Crystal  System  Theory  Remark  Reaction energy from the separated reactants to the adsorbed products [eV]
amorphous HfO$_2$ film surface with an areal OH density of 6.7/nm²  reaction O-H* + Y(MeCp)3 → O-Y(MeCp)2* + MeCpH (Y(MeCp)3 = tris(methylcyclopentadienyl)yttrium), slab cell with a surface area of 1.19 nm²  r²SCAN+rVV10  not checked against measurements; one patch of a glass that a learned potential made; the gaseous product is hardly bound there  -1.31
bare W(110) surface  reaction MoOF4 → MoOF4* (between the inhibitors) at a full inhibitor layer of butanethiol (bound by BuSH → C4H9S* + ½ H2; 6.1 per nm²), less one molecule per cell,, slab cell with a surface area of 1.48 nm²  optB88-vdW//r²SCAN+rVV10  not checked against measurements; the reference layer relaxed to a lower form  -2.57